Relaxed structures from a DFT study of Nb on Si's site at the Si core of the basal 90° Shockley partial in SiC (P63mc)

They can include metastable forms and reference structures, such as a clean host or a free molecule. Learned potentials proposed many of the starting structures, and made any amorphous part.

The defect in the dipole's cell (C448NbSi447, charge +1), relaxed in r2SCAN:
896
Lattice="19.5527 -20.1928 -1.5565 17.7566 20.1928 1.5522 0 0 12.3107" pbc="T T T"
Si 8.973 -2.387 -0.185
C 8.889 -5.505 -0.063
Si 30.435 -2.096 -0.052
C 17.588 -17.962 -0.014
Si 19.379 -17.34 -0.009
C 19.459 -15.448 -0.01
Si 15.947 -14.789 -0.011
Si 21.247 -14.823 -0.011
C 15.972 -12.902 -0.011
C 21.285 -12.921 -0.013
Si 14.207 -12.273 -0.011
Si 19.513 -12.288 -0.012
Si 24.853 -12.311 -0.02
C 14.203 -10.401 -0.012
C 19.519 -10.396 -0.012
C 24.864 -10.396 -0.014
Si 12.428 -9.79 -0.014
Si 17.74 -9.766 -0.011
Si 23.08 -9.76 -0.012
Si 28.433 -9.761 -0.015
C 12.409 -7.917 -0.019
C 17.716 -7.874 -0.01
C 23.068 -7.849 -0.01
C 28.441 -7.822 -0.008
Si 8.882 -7.354 -0.035
Si 14.167 -7.283 -0.012
Si 19.483 -7.243 -0.01
Si 24.846 -7.21 -0.011
Si 30.239 -7.21 -0.019
C 14.125 -5.406 -0.009
C 19.427 -5.353 -0.008
C 24.807 -5.298 -0.006
C 30.268 -5.288 -0.026
Si 10.642 -4.887 -0.019
Si 5.411 -4.813 -0.021
Si 15.868 -4.749 -0.007
Si 21.188 -4.71 -0.01
Si 32.097 -4.689 -0.016
Si 26.585 -4.648 -0.003
C 10.651 -3.056 -0.009
C 5.493 -2.927 -0.019
C 15.768 -2.857 0
C 21.071 -2.814 -0.013
C 32.2 -2.782 -0.03
C 26.451 -2.727 -0.015
Si 13.983 -2.254 0.003
Si 3.795 -2.238 0.01
Si 19.251 -2.199 -0.006
Si 24.573 -2.124 -0.014
C 13.781 -0.366 0.027
C 19.049 -0.313 -0.003
C 36.02 -0.302 -0.007
C 4.059 -0.346 0.071
Si 5.936 0.243 0.122
Si 11.988 0.229 0.07
Si 27.177 0.535 0.357
Si 9.405 0.204 1.201
C 8.072 -3.029 1.363
Si 25.073 0.522 1.409
C 8.968 2.096 1.413
C 20.238 -17.979 1.533
C 22.123 -15.465 1.529
C 16.811 -15.429 1.527
Si 23.923 -14.851 1.522
Si 18.59 -14.806 1.527
C 13.326 -12.881 1.528
C 18.624 -12.911 1.527
C 23.954 -12.938 1.521
Si 16.858 -12.279 1.527
Si 22.178 -12.297 1.525
C 11.548 -10.411 1.526
C 16.858 -10.398 1.527
C 22.188 -10.396 1.527
C 27.539 -10.405 1.522
Si 9.771 -9.808 1.524
Si 15.082 -9.776 1.527
Si 20.405 -9.764 1.528
Si 25.76 -9.755 1.525
C 9.763 -7.944 1.511
C 15.059 -7.894 1.526
C 20.385 -7.864 1.529
C 25.761 -7.825 1.529
Si 11.527 -7.325 1.526
Si 16.819 -7.257 1.529
Si 22.158 -7.231 1.529
Si 27.548 -7.184 1.534
C 6.257 -5.457 1.515
C 11.506 -5.465 1.529
C 16.766 -5.372 1.531
C 22.106 -5.335 1.531
C 27.552 -5.217 1.546
Si 8.029 -4.878 1.457
Si 13.238 -4.787 1.529
Si 18.517 -4.727 1.531
Si 23.873 -4.685 1.533
Si 29.421 -4.669 1.532
C 2.894 -2.872 1.541
C 13.164 -2.896 1.541
C 18.403 -2.834 1.534
C 23.751 -2.788 1.534
C 29.61 -2.778 1.529
Si 6.375 -2.358 1.526
Si 11.393 -2.311 1.526
Si 16.601 -2.217 1.541
Si 21.911 -2.178 1.533
Si 33.142 -2.169 1.525
C 21.685 -0.295 1.53
C 33.375 -0.276 1.501
Si 19.883 0.329 1.54
Si 35.178 0.34 1.524
Si 29.988 0.44 1.526
C 14.38 2.179 1.55
C 19.722 2.22 1.542
Si 5.186 2.797 1.544
Si 10.752 2.758 1.515
Si 16.15 2.822 1.545
Si 21.464 2.865 1.54
Si 31.88 2.91 1.544
C 5.251 4.699 1.535
C 10.688 4.661 1.53
C 16.066 4.713 1.542
C 21.395 4.748 1.545
C 31.929 4.788 1.543
Si 7.058 5.308 1.508
Si 12.469 5.316 1.539
Si 17.836 5.355 1.542
Si 28.427 5.459 1.549
C 7.078 7.232 1.526
C 12.443 7.229 1.54
C 17.798 7.25 1.543
C 23.118 7.28 1.547
C 28.426 7.321 1.543
Si 10.655 7.854 1.537
Si 16.013 7.87 1.543
Si 21.341 7.886 1.544
Si 26.65 7.915 1.548
C 10.657 9.776 1.541
C 16.007 9.765 1.544
C 21.329 9.763 1.542
C 26.643 9.774 1.538
Si 14.231 10.402 1.543
Si 19.559 10.395 1.543
Si 24.867 10.382 1.54
C 24.865 12.249 1.535
C 14.253 12.31 1.546
C 19.573 12.286 1.544
Si 16.044 12.929 1.546
Si 21.349 12.898 1.542
C 16.101 14.824 1.548
C 21.391 14.779 1.543
Si 17.899 15.449 1.549
Si 16.27 17.996 1.55
Nb 27.646 -2.142 1.601
C 11.154 -0.421 1.592
C 1.351 -0.316 1.551
C 16.387 -0.331 1.558
Si 3.158 0.303 1.567
Si 14.565 0.285 1.583
C 3.358 2.195 1.551
C 30.107 2.311 1.558
C 24.915 2.373 1.552
Si 26.664 2.989 1.605
C 26.667 4.841 1.574
Si 23.145 5.402 1.551
C 18.014 17.346 1.554
C 28.234 -0.184 1.741
C 6.747 -0.523 1.758
C 8.278 -0.527 2.471
Si 8.808 -2.358 2.905
Si 8.881 -7.341 3.045
C 8.877 -5.481 3.02
Si 10.616 -4.832 3.049
C 24.399 -0.244 3.007
C 30.843 -0.238 3.021
Si 7.943 2.719 2.971
C 7.956 4.644 3.026
C 17.583 -17.962 3.067
Si 19.375 -17.339 3.07
C 19.456 -15.447 3.067
Si 15.954 -14.779 3.067
Si 21.245 -14.822 3.066
C 15.977 -12.896 3.067
C 21.283 -12.92 3.065
Si 14.209 -12.275 3.069
Si 19.511 -12.288 3.066
Si 24.855 -12.312 3.057
C 14.205 -10.404 3.067
C 19.518 -10.397 3.067
C 24.866 -10.397 3.063
Si 12.43 -9.795 3.064
Si 17.739 -9.767 3.067
Si 23.08 -9.76 3.066
Si 28.432 -9.76 3.063
C 12.415 -7.927 3.059
C 17.715 -7.875 3.068
C 23.069 -7.849 3.068
C 28.441 -7.822 3.072
Si 14.169 -7.284 3.063
Si 19.482 -7.244 3.069
Si 24.848 -7.21 3.07
Si 30.24 -7.21 3.077
C 14.128 -5.407 3.064
C 19.425 -5.354 3.071
C 24.812 -5.298 3.071
C 30.27 -5.29 3.088
Si 5.411 -4.819 3.065
Si 15.867 -4.747 3.07
Si 21.186 -4.712 3.071
Si 26.591 -4.652 3.108
Si 32.103 -4.696 3.077
C 5.499 -2.941 3.072
C 10.574 -2.937 3.056
C 15.764 -2.854 3.078
C 21.064 -2.818 3.072
C 32.219 -2.8 3.088
Si 3.79 -2.248 3.08
Si 13.974 -2.248 3.085
Si 19.248 -2.2 3.074
Si 24.608 -2.125 3.067
Si 30.473 -2.098 3.087
C 13.696 -0.365 3.14
C 3.977 -0.35 3.11
C 19.039 -0.316 3.073
C 36.01 -0.3 3.076
Si 5.769 0.24 3.146
Si 0.514 0.323 3.094
Si 17.239 0.312 3.086
Si 22.537 0.361 3.051
Si 32.591 0.37 3.055
C 6.071 2.132 3.067
C 11.661 2.121 3.086
C 17.067 2.205 3.082
C 22.352 2.245 3.081
C 32.722 2.261 3.078
Si 2.494 2.831 3.093
Si 13.451 2.783 3.089
Si 18.82 2.844 3.079
Si 24.069 2.926 3.101
Si 34.498 2.876 3.078
Si 29.287 3.007 3.094
C 13.376 4.683 3.08
C 18.739 4.73 3.081
C 24.031 4.796 3.1
C 29.302 4.853 3.084
Si 9.759 5.28 3.064
Si 15.156 5.336 3.082
Si 20.498 5.373 3.083
Si 25.782 5.444 3.107
Si 31.074 5.441 3.082
C 9.758 7.211 3.075
C 15.122 7.24 3.082
C 20.463 7.261 3.083
C 25.77 7.308 3.091
Si 7.979 7.863 3.069
Si 13.333 7.861 3.081
Si 18.683 7.878 3.082
Si 23.993 7.902 3.086
Si 29.31 7.92 3.083
C 13.332 9.769 3.083
C 18.672 9.764 3.082
C 23.983 9.768 3.08
Si 11.555 10.418 3.081
Si 16.9 10.399 3.082
Si 22.211 10.389 3.081
C 11.57 12.345 3.085
C 16.92 12.297 3.084
C 22.217 12.269 3.08
Si 18.702 12.917 3.084
Si 23.99 12.867 3.073
Si 13.371 12.951 3.084
C 18.757 14.807 3.086
C 13.417 14.855 3.085
Si 20.543 15.427 3.084
Si 15.232 15.468 3.087
C 15.343 17.367 3.088
Si 18.92 17.98 3.094
C 26.465 -2.727 3.187
Si 11.818 0.22 3.187
C 27.532 2.376 3.152
Si 27.895 0.58 3.475
Si 8.341 0.213 4.293
C 8.058 -3.008 4.496
Si 29.996 0.545 4.482
C 8.797 2.082 4.502
C 20.236 -17.977 4.607
C 22.122 -15.463 4.603
C 16.807 -15.433 4.606
Si 18.588 -14.809 4.607
Si 23.922 -14.849 4.596
C 13.323 -12.889 4.607
C 18.623 -12.913 4.606
C 23.954 -12.937 4.596
Si 16.857 -12.28 4.607
Si 22.178 -12.296 4.602
C 11.549 -10.411 4.603
C 16.858 -10.398 4.607
C 22.189 -10.395 4.605
C 27.539 -10.407 4.599
Si 9.772 -9.809 4.599
Si 15.082 -9.774 4.605
Si 20.406 -9.763 4.606
Si 25.759 -9.756 4.603
C 9.764 -7.947 4.584
C 15.058 -7.891 4.604
C 20.387 -7.862 4.607
C 25.758 -7.83 4.608
Si 11.526 -7.323 4.589
Si 16.818 -7.257 4.607
Si 22.161 -7.228 4.608
Si 27.543 -7.187 4.617
C 6.258 -5.464 4.597
C 11.504 -5.459 4.582
C 16.765 -5.372 4.609
C 22.112 -5.33 4.61
C 27.533 -5.25 4.633
Si 8.021 -4.869 4.556
Si 13.244 -4.798 4.603
Si 18.516 -4.728 4.61
Si 23.883 -4.675 4.614
Si 29.341 -4.609 4.609
C 2.897 -2.866 4.621
C 13.178 -2.918 4.613
C 18.401 -2.835 4.613
C 23.768 -2.772 4.616
C 29.338 -2.626 4.595
Si 11.412 -2.364 4.626
Si 6.379 -2.299 4.608
Si 16.602 -2.217 4.617
Si 21.918 -2.174 4.61
Si 33.153 -2.171 4.618
C 1.366 -0.317 4.641
C 16.4 -0.331 4.624
C 21.683 -0.294 4.582
C 33.375 -0.279 4.611
Si 14.59 0.287 4.64
Si 19.881 0.329 4.603
Si 35.174 0.341 4.619
Si 25.112 0.389 4.603
C 3.372 2.189 4.635
C 14.395 2.181 4.623
C 19.717 2.22 4.617
C 24.959 2.282 4.633
C 30.146 2.392 4.623
Si 10.683 2.685 4.598
Si 5.206 2.782 4.628
Si 16.158 2.825 4.621
Si 21.458 2.865 4.618
Si 31.901 2.941 4.619
C 10.655 4.621 4.61
C 5.258 4.688 4.615
C 16.071 4.715 4.62
C 21.392 4.749 4.621
C 26.663 4.832 4.65
C 31.943 4.81 4.619
Si 7.065 5.295 4.588
Si 12.452 5.296 4.616
Si 17.839 5.357 4.62
Si 23.139 5.415 4.627
Si 28.427 5.45 4.633
C 7.081 7.224 4.604
C 12.435 7.218 4.618
C 17.799 7.251 4.621
C 23.115 7.287 4.624
C 28.426 7.315 4.624
Si 10.653 7.855 4.614
Si 16.014 7.87 4.62
Si 21.339 7.889 4.622
Si 26.651 7.914 4.627
C 10.657 9.777 4.618
C 16.008 9.766 4.621
C 21.327 9.765 4.62
C 26.643 9.772 4.616
Si 14.231 10.404 4.621
Si 19.558 10.396 4.621
Si 24.868 10.384 4.617
C 14.253 12.313 4.623
C 19.572 12.285 4.622
C 24.866 12.253 4.612
Si 16.044 12.93 4.623
Si 21.348 12.897 4.62
C 16.1 14.825 4.625
C 21.391 14.778 4.621
Si 17.898 15.451 4.626
C 18.013 17.349 4.633
Si 16.267 17.996 4.631
Si 27.369 -2.056 4.71
C 6.596 -0.403 4.687
Si 3.186 0.298 4.667
Si 26.667 2.976 4.68
C 11.023 -0.534 4.836
C 26.896 -0.23 4.803
C 9.482 -0.555 5.513
Si 8.974 -2.387 5.97
C 17.585 -17.964 6.142
Si 19.377 -17.341 6.146
C 19.458 -15.448 6.145
Si 15.942 -14.793 6.144
Si 21.247 -14.824 6.144
C 15.97 -12.905 6.144
C 21.284 -12.921 6.142
Si 14.206 -12.274 6.144
Si 19.513 -12.288 6.144
Si 24.853 -12.311 6.135
C 14.203 -10.402 6.143
C 19.519 -10.396 6.144
C 24.864 -10.398 6.141
Si 12.427 -9.79 6.142
Si 17.74 -9.766 6.144
Si 23.082 -9.758 6.143
Si 28.434 -9.764 6.14
C 12.409 -7.917 6.136
C 17.716 -7.874 6.145
C 23.072 -7.845 6.146
C 28.443 -7.833 6.147
Si 8.882 -7.354 6.12
Si 14.167 -7.283 6.143
Si 19.483 -7.243 6.146
Si 24.853 -7.201 6.148
Si 30.236 -7.208 6.139
C 8.889 -5.505 6.092
C 14.125 -5.406 6.146
C 19.427 -5.353 6.148
C 30.261 -5.286 6.134
Si 10.642 -4.887 6.136
Si 5.411 -4.813 6.134
Si 15.867 -4.749 6.149
Si 21.187 -4.709 6.148
Si 32.088 -4.69 6.144
C 10.652 -3.056 6.146
C 5.494 -2.927 6.136
C 21.066 -2.814 6.149
C 32.17 -2.782 6.138
Si 30.384 -2.107 6.129
C 24.23 -0.263 6.104
C 30.651 -0.217 6.082
Si 22.481 0.351 6.13
Si 32.511 0.375 6.128
C 11.688 2.122 6.141
Si 7.954 2.723 6.09
C 7.959 4.646 6.125
Si 9.76 5.283 6.144
Si 7.979 7.863 6.146
C 24.823 -5.285 6.152
Si 26.612 -4.622 6.192
C 15.767 -2.858 6.156
Si 13.982 -2.254 6.158
Si 3.796 -2.238 6.166
Si 19.249 -2.198 6.152
Si 24.623 -2.117 6.172
C 13.781 -0.366 6.182
C 4.059 -0.346 6.226
C 19.048 -0.313 6.153
C 36.02 -0.303 6.151
Si 11.988 0.229 6.226
Si 0.509 0.324 6.168
Si 17.233 0.312 6.166
C 6.102 2.141 6.183
C 17.065 2.204 6.163
C 22.344 2.244 6.152
C 32.704 2.258 6.156
C 27.517 2.353 6.229
Si 2.491 2.834 6.167
Si 13.463 2.795 6.153
Si 18.821 2.841 6.159
Si 24.062 2.934 6.156
Si 34.489 2.87 6.159
Si 29.271 2.95 6.179
C 13.381 4.689 6.155
C 18.74 4.728 6.16
C 24.028 4.8 6.159
C 29.295 4.819 6.169
Si 15.159 5.339 6.156
Si 20.499 5.372 6.161
Si 25.781 5.443 6.182
Si 31.066 5.427 6.16
C 9.759 7.213 6.152
C 15.124 7.241 6.158
C 20.463 7.26 6.161
C 25.769 7.308 6.168
Si 13.335 7.859 6.156
Si 18.683 7.878 6.16
Si 23.993 7.902 6.163
Si 29.31 7.921 6.16
C 13.334 9.766 6.158
C 18.672 9.764 6.16
C 23.983 9.768 6.157
Si 11.557 10.413 6.159
Si 16.9 10.398 6.16
Si 22.211 10.389 6.159
C 11.576 12.333 6.164
C 16.92 12.298 6.162
C 22.217 12.268 6.158
Si 13.374 12.947 6.165
Si 18.702 12.918 6.161
Si 23.991 12.864 6.153
C 13.424 14.848 6.169
C 18.757 14.808 6.164
Si 20.544 15.429 6.163
Si 15.235 15.466 6.167
C 15.351 17.364 6.173
Si 18.921 17.98 6.175
C 26.557 -2.686 6.263
Si 5.936 0.243 6.278
Si 27.168 0.542 6.536
Si 9.405 0.204 7.356
C 8.073 -3.029 7.518
Si 8.03 -4.878 7.612
Si 25.073 0.534 7.561
C 8.968 2.096 7.568
C 20.238 -17.979 7.688
C 22.123 -15.465 7.684
C 16.809 -15.431 7.682
Si 23.923 -14.851 7.677
Si 18.588 -14.807 7.682
C 13.326 -12.882 7.683
C 18.624 -12.912 7.682
C 23.954 -12.938 7.676
Si 16.857 -12.281 7.682
Si 22.179 -12.296 7.68
C 11.548 -10.411 7.682
C 16.858 -10.398 7.682
C 22.189 -10.395 7.682
C 27.539 -10.408 7.678
Si 9.771 -9.808 7.679
Si 15.082 -9.776 7.682
Si 20.406 -9.763 7.683
Si 25.759 -9.757 7.68
C 9.763 -7.944 7.667
C 15.059 -7.894 7.681
C 20.387 -7.863 7.685
C 25.76 -7.831 7.684
Si 11.527 -7.325 7.681
Si 16.818 -7.257 7.684
Si 22.161 -7.228 7.685
Si 27.547 -7.192 7.689
C 6.257 -5.458 7.671
C 11.506 -5.465 7.684
C 16.765 -5.372 7.687
C 22.11 -5.332 7.686
C 27.556 -5.27 7.701
Si 13.237 -4.787 7.684
Si 18.516 -4.727 7.687
Si 23.881 -4.679 7.688
Si 29.385 -4.657 7.688
C 2.895 -2.872 7.696
C 13.164 -2.896 7.697
C 18.399 -2.834 7.689
C 23.762 -2.784 7.69
C 29.456 -2.758 7.687
Si 6.375 -2.358 7.681
Si 11.393 -2.311 7.681
Si 16.599 -2.217 7.697
Si 21.921 -2.176 7.688
Si 33.127 -2.172 7.682
C 11.154 -0.421 7.747
C 1.352 -0.317 7.706
C 16.386 -0.331 7.714
C 21.686 -0.294 7.685
C 33.368 -0.28 7.657
Si 3.159 0.303 7.723
Si 14.565 0.285 7.738
Si 19.885 0.329 7.695
Si 35.172 0.338 7.68
Si 29.933 0.398 7.681
C 3.358 2.195 7.706
C 14.38 2.179 7.705
C 19.722 2.22 7.697
C 30.087 2.289 7.714
C 24.911 2.384 7.708
Si 5.186 2.797 7.699
Si 10.752 2.758 7.67
Si 16.15 2.822 7.701
Si 21.465 2.865 7.695
Si 31.864 2.897 7.7
C 5.251 4.699 7.69
C 10.688 4.661 7.686
C 16.066 4.713 7.698
C 21.395 4.748 7.701
C 26.666 4.845 7.73
C 31.923 4.781 7.699
Si 7.058 5.308 7.663
Si 12.469 5.316 7.694
Si 17.836 5.355 7.698
Si 23.145 5.403 7.707
Si 28.427 5.46 7.704
C 7.078 7.231 7.681
C 12.444 7.228 7.696
C 17.798 7.25 7.698
C 23.119 7.28 7.703
C 28.426 7.322 7.698
Si 10.655 7.853 7.693
Si 16.013 7.87 7.698
Si 21.341 7.886 7.7
Si 26.65 7.915 7.704
C 10.658 9.773 7.697
C 16.007 9.765 7.699
C 21.329 9.763 7.698
C 26.643 9.775 7.694
Si 14.231 10.401 7.699
Si 19.559 10.395 7.699
Si 24.867 10.382 7.695
C 24.865 12.249 7.69
C 14.253 12.309 7.702
C 19.573 12.286 7.699
Si 16.044 12.928 7.702
Si 21.349 12.898 7.697
C 16.101 14.823 7.705
C 21.392 14.779 7.698
Si 17.899 15.449 7.705
C 18.014 17.346 7.712
Si 16.27 17.995 7.71
Si 27.662 -2.092 7.763
Si 26.662 2.994 7.759
C 6.747 -0.523 7.913
C 28.161 -0.24 7.893
C 8.278 -0.527 8.627
Si 8.808 -2.358 9.061
Si 7.943 2.719 9.127
C 17.583 -17.962 9.22
Si 19.375 -17.339 9.224
C 19.456 -15.447 9.222
Si 15.954 -14.779 9.222
Si 21.245 -14.822 9.221
C 15.978 -12.896 9.223
C 21.283 -12.92 9.219
Si 14.209 -12.275 9.223
Si 19.512 -12.288 9.221
Si 24.855 -12.313 9.213
C 14.205 -10.404 9.222
C 19.518 -10.396 9.222
C 24.866 -10.399 9.219
Si 12.43 -9.795 9.22
Si 17.739 -9.767 9.222
Si 23.082 -9.759 9.221
Si 28.434 -9.763 9.219
C 12.415 -7.927 9.215
C 17.715 -7.875 9.223
C 23.072 -7.846 9.223
C 28.442 -7.832 9.228
Si 8.881 -7.341 9.201
Si 14.169 -7.284 9.218
Si 19.482 -7.244 9.223
Si 24.853 -7.203 9.222
Si 30.236 -7.207 9.23
C 8.877 -5.481 9.175
C 14.128 -5.407 9.219
C 19.425 -5.354 9.225
C 24.825 -5.289 9.223
C 30.263 -5.287 9.239
Si 5.412 -4.819 9.22
Si 10.616 -4.832 9.204
Si 15.867 -4.747 9.226
Si 21.185 -4.711 9.223
Si 32.094 -4.697 9.229
Si 26.615 -4.626 9.224
C 5.499 -2.941 9.228
C 10.574 -2.937 9.211
C 15.763 -2.854 9.233
C 21.061 -2.819 9.221
C 32.189 -2.8 9.233
C 26.564 -2.692 9.217
Si 3.79 -2.248 9.236
Si 13.973 -2.248 9.241
Si 19.247 -2.2 9.227
Si 24.665 -2.122 9.194
Si 30.421 -2.109 9.221
C 19.039 -0.316 9.228
C 36.01 -0.301 9.229
C 24.404 -0.24 9.155
C 30.826 -0.247 9.171
Si 0.514 0.322 9.248
Si 17.239 0.312 9.241
Si 22.544 0.36 9.204
Si 32.573 0.365 9.207
C 6.071 2.132 9.222
C 11.661 2.121 9.241
C 17.067 2.205 9.237
C 22.352 2.245 9.237
C 32.716 2.257 9.232
Si 2.493 2.831 9.248
Si 13.451 2.783 9.245
Si 18.821 2.844 9.234
Si 34.493 2.873 9.231
Si 29.281 3.003 9.248
C 7.955 4.643 9.181
C 13.376 4.682 9.236
C 18.74 4.73 9.236
C 29.302 4.851 9.238
Si 9.759 5.279 9.22
Si 15.156 5.335 9.237
Si 20.499 5.373 9.238
Si 31.073 5.439 9.237
C 9.758 7.21 9.23
C 15.122 7.239 9.237
C 20.463 7.261 9.238
C 25.77 7.308 9.247
Si 7.979 7.862 9.224
Si 13.333 7.86 9.237
Si 18.683 7.878 9.237
Si 23.993 7.902 9.242
Si 29.31 7.92 9.238
C 13.332 9.768 9.238
C 18.673 9.764 9.237
C 23.983 9.768 9.235
Si 11.555 10.418 9.236
Si 16.9 10.398 9.238
Si 22.211 10.389 9.236
C 11.57 12.345 9.24
C 16.921 12.297 9.239
C 22.217 12.269 9.235
Si 18.703 12.917 9.239
Si 23.99 12.867 9.229
Si 13.37 12.95 9.239
C 18.758 14.807 9.242
C 13.415 14.852 9.24
Si 20.544 15.426 9.24
Si 15.229 15.467 9.242
C 15.335 17.366 9.243
Si 18.921 17.979 9.25
C 13.695 -0.365 9.295
C 3.977 -0.35 9.265
Si 5.769 0.241 9.301
Si 11.818 0.22 9.342
C 27.53 2.377 9.304
Si 24.068 2.929 9.256
C 24.031 4.798 9.257
Si 25.782 5.444 9.263
Si 27.882 0.568 9.595
Si 8.341 0.213 10.448
Si 29.979 0.546 10.627
C 9.764 -7.946 10.739
Si 11.526 -7.323 10.745
C 11.505 -5.459 10.737
Si 8.021 -4.869 10.711
C 8.059 -3.008 10.651
C 23.77 -2.773 10.736
Si 21.92 -2.175 10.75
C 21.686 -0.294 10.735
Si 25.111 0.388 10.75
C 8.797 2.082 10.658
Si 7.065 5.295 10.743
C 20.237 -17.977 10.762
C 22.122 -15.463 10.758
C 16.809 -15.432 10.761
Si 18.589 -14.807 10.762
Si 23.922 -14.849 10.752
C 13.323 -12.888 10.762
C 18.624 -12.912 10.761
C 23.954 -12.937 10.752
Si 16.858 -12.279 10.762
Si 22.179 -12.296 10.757
C 11.549 -10.411 10.759
C 16.858 -10.397 10.762
C 22.189 -10.395 10.759
C 27.539 -10.407 10.755
Si 9.772 -9.809 10.754
Si 15.082 -9.774 10.76
Si 20.406 -9.763 10.76
Si 25.759 -9.757 10.757
C 15.058 -7.891 10.759
C 20.387 -7.862 10.762
C 25.758 -7.831 10.762
Si 16.818 -7.257 10.761
Si 22.161 -7.228 10.761
Si 27.542 -7.186 10.763
C 6.258 -5.464 10.752
C 16.765 -5.372 10.764
C 22.112 -5.33 10.762
C 27.532 -5.25 10.773
Si 13.244 -4.798 10.759
Si 18.516 -4.728 10.764
Si 23.883 -4.675 10.755
Si 29.34 -4.608 10.763
C 2.897 -2.866 10.776
C 13.178 -2.918 10.768
C 18.401 -2.835 10.767
C 29.338 -2.627 10.768
Si 11.412 -2.364 10.781
Si 6.379 -2.299 10.764
Si 16.602 -2.217 10.772
Si 33.153 -2.171 10.754
Si 27.364 -2.063 10.795
C 6.596 -0.403 10.843
C 1.366 -0.317 10.796
C 16.4 -0.331 10.779
C 33.374 -0.279 10.759
Si 3.186 0.298 10.822
Si 14.59 0.287 10.795
Si 19.882 0.329 10.757
Si 35.173 0.341 10.77
C 3.372 2.189 10.79
C 14.395 2.181 10.778
C 19.717 2.22 10.772
C 24.959 2.281 10.789
C 30.147 2.393 10.776
Si 10.683 2.685 10.754
Si 5.206 2.782 10.783
Si 16.158 2.825 10.776
Si 21.458 2.865 10.773
Si 31.9 2.941 10.772
Si 26.669 2.972 10.829
C 10.655 4.621 10.765
C 5.258 4.688 10.77
C 16.071 4.714 10.775
C 21.392 4.749 10.777
C 26.664 4.83 10.807
C 31.944 4.81 10.774
Si 12.452 5.296 10.771
Si 17.839 5.357 10.775
Si 23.139 5.415 10.783
Si 28.427 5.449 10.787
C 7.081 7.224 10.76
C 12.436 7.217 10.773
C 17.799 7.251 10.776
C 23.115 7.287 10.78
C 28.426 7.315 10.779
Si 10.653 7.854 10.769
Si 16.014 7.87 10.775
Si 21.339 7.889 10.777
Si 26.651 7.914 10.782
C 10.658 9.774 10.773
C 16.008 9.765 10.776
C 21.328 9.765 10.775
C 26.643 9.772 10.772
Si 14.231 10.404 10.775
Si 19.558 10.395 10.776
Si 24.868 10.383 10.773
C 14.253 12.312 10.777
C 19.572 12.285 10.777
C 24.866 12.253 10.767
Si 16.044 12.929 10.778
Si 21.348 12.897 10.775
C 16.1 14.824 10.779
C 21.391 14.777 10.777
Si 17.898 15.45 10.781
C 18.013 17.349 10.786
Si 16.266 17.995 10.782
C 26.891 -0.235 10.944
C 11.023 -0.534 10.991
C 9.482 -0.555 11.668
C 30.664 -0.206 12.235
Si 7.954 2.723 12.246
C 24.23 -0.265 12.257
Si 0.509 0.324 12.322
Si 17.233 0.311 12.321
Si 22.479 0.351 12.284
Si 32.523 0.38 12.277
C 6.102 2.141 12.339
C 11.688 2.122 12.297
C 17.065 2.204 12.318
C 22.344 2.244 12.308
C 32.71 2.263 12.31
Si 2.491 2.834 12.322
Si 13.463 2.795 12.308
Si 18.82 2.841 12.314
Si 24.064 2.931 12.311
Si 34.494 2.873 12.312
Si 29.279 2.954 12.329
C 7.959 4.646 12.281
C 13.381 4.689 12.311
C 18.739 4.728 12.315
C 24.028 4.797 12.316
C 29.295 4.821 12.324
Si 9.76 5.283 12.299
Si 15.159 5.339 12.312
Si 20.498 5.372 12.316
Si 25.782 5.441 12.337
Si 31.068 5.429 12.315
C 9.759 7.213 12.307
C 15.123 7.241 12.313
C 20.463 7.26 12.316
C 25.769 7.306 12.323
Si 7.979 7.863 12.302
Si 13.335 7.859 12.311
Si 18.682 7.878 12.315
Si 23.993 7.902 12.319
Si 29.31 7.921 12.315
C 13.334 9.766 12.313
C 18.672 9.764 12.315
C 23.983 9.767 12.313
Si 11.557 10.413 12.313
Si 16.9 10.398 12.315
Si 22.211 10.389 12.314
C 11.576 12.333 12.317
C 16.92 12.298 12.317
C 22.217 12.268 12.313
Si 13.374 12.947 12.318
Si 18.702 12.918 12.316
Si 23.991 12.864 12.308
C 13.424 14.848 12.32
C 18.757 14.808 12.319
Si 20.544 15.429 12.318
Si 15.235 15.466 12.319
C 15.351 17.364 12.32
Si 18.922 17.98 12.329
C 27.522 2.35 12.385
